With HSE06 hybrid DFT, we obtain for RbHBrF (Ima2) a calculated least direct gap of 5.54 eV.
Calculations on Br3 Li6 N1 (I4/m) with G0W0 from HSE06 yield a least direct gap by G0W0 from HSE06 of 4.73 eV and an excess of the least direct gap over the band gap by G0W0 from HSE06 of 0.12 eV.
With DFT (PBE), we obtain for F6 Mo1 Sc1 (P4/mbm) a largest atomic moment of 1.62 μB, a magnetisation of 0.00 T and a lead of parallel spins over the best other order of -94 meV per magnetic atom.
With r2SCANh, we obtain for HfSn2O6 (P-31m) a net magnetic moment of 0.00 μB per atom.
Calculations on NaPbScF6 (C2/c) with r2SCAN meta-GGA yield a density of 5.06 g/cm³, an energy above competing phases of 66 meV/atom and a cohesive energy of 4.83 eV/atom.
With r2SCAN+rVV10 with independent particles and HSE06's gap, where absorption reaches 1 per μm, we obtain for Ba1 Hg1 Se2 (Amm2) (gap: HSE06, wavelength: 589, thickness: 500) (remark: by direct transitions alone, 0.11 eV above the indirect gap) a photon energy at which absorption reaches 1 per μm of 2.07 eV.
With r2SCAN meta-GGA, we obtain for S4 Sr5 Te1 (I4/mmm) a net magnetic moment of 0.00 μB per atom.
With HSE06 hybrid DFT, we obtain for B2 C1 N2 (P3m1) a calculated least direct gap of 0.12 eV.
Calculations on Lu1 O4 Rb2 Y1 (Pnnm) with HSE06 hybrid DFT yield a volume of 16.7 Å³ per atom.
Calculations on NbFeSi (Pnma) (no spin) with r2SCAN meta-GGA yield a volume of 13.3 Å³ per atom.
With r2SCAN meta-GGA, we obtain for CsCoFeO4 (P63) a density of 4.10 g/cm³, an energy above competing phases of 7 meV/atom and a cohesive energy of 4.60 eV/atom.
Calculations on Cr5 Ga1 (C2/m) with HSE06+D3 yield a formation energy of -0.04 eV per atom.
Calculations on Cl6 O2 S2 (P-1) with r2SCAN+rVV10 yield a net magnetic moment of 0.00 μB per atom.
With r2SCAN meta-GGA, we obtain for Bi2 Ir1 (P-31m) a volume of 26.0 Å³ per atom.
Calculations on Na2MnS3 (C2/m) with r2SCAN meta-GGA yield a net magnetic moment of 0.00 μB per atom.
Calculations on calcite-type vanadium borate with r2SCAN+U yield a shear modulus of 96 GPa and a Young's modulus of 250 GPa.
Calculations on B2 Hf1 Os2 (Fddd) (spin-unpolarized) with r2SCAN meta-GGA yield a volume of 13.6 Å³ per atom.
Calculations on Cs2 Hg1 Pt2 Se4 (Fmmm) with HSEsol yield a net magnetic moment of 0.00 μB per atom.
With r2SCAN meta-GGA, we obtain for Fe1 P1 V1 (Pnma) (spin-unpolarized) a formation energy of -0.71 eV per atom.
Calculations on sodium cyanide phase III with r2SCAN meta-GGA yield a calculated band gap of 5.67 eV.
With r2SCAN meta-GGA, we obtain for MgFe2CrO6 (Pna21) a formation energy of -2.04 eV per atom.
With r2SCAN meta-GGA, we obtain for Bi4 Mn4 Rh1 (P6_3/mmc) a volume of 22.5 Å³ per atom.
With HSE06 hybrid DFT, we obtain for Cd5 Cs2 Te6 (P-4m2) a calculated least direct gap of 1.31 eV.
With r2SCAN+U+rVV10 fit to orders, Monte Carlo, we obtain for vanadyl hydroxide (VO(OH)2) (C2/c) a Curie temperature by the fit to orders of 6 K.
With r2SCAN+rVV10, we obtain for LuZr5CdIn (P4/mmm) a density of 7.92 g/cm³, an energy above competing phases of 54 meV/atom, a cohesive energy of 4.99 eV/atom and a states at Fermi level of 0.89 per eV per atom.
Calculations on YbLuGa4 (P-3m1) with r2SCAN meta-GGA yield a bulk modulus of 67 GPa.
With r2SCAN+rVV10, we obtain for titanium arsenide (TiAs) (P6_3/mmc) a volume of 17.1 Å³ per atom.
With HSE06 hybrid DFT, we obtain for Cs1 Se5 Ta1 (Cmc2_1) a calculated band gap of 1.38 eV.
Calculations on Ag1 S3 Ta1 (C2/m) with r2SCAN meta-GGA yield a density of 6.43 g/cm³, an energy above competing phases of 62 meV/atom and a cohesive energy of 4.67 eV/atom. In the lab, Ag1 S3 Ta1 (phase not stated) shows a density of 6.82 g/cm³ (orthorhombic, layered).
Calculations on B2 Cs1 F8 Tl1 (I-4m2) with DFT (PBE) yield a net magnetic moment of 0.00 μB per atom.
Calculations on LuPaAs2 (P4/nmm) with r2SCAN meta-GGA (remark: the magnetic order is undecided) yield a largest atomic moment of 0.36 μB, a magnetisation of 0.00 T, a size of the spin polarisation at Fermi level of 0.0 % and a lead of parallel spins over the best other order of -2 meV per magnetic atom.
With r2SCAN+U, we obtain for Cr1 O6 P2 (C2/c) a volume of 12.8 Å³ per atom.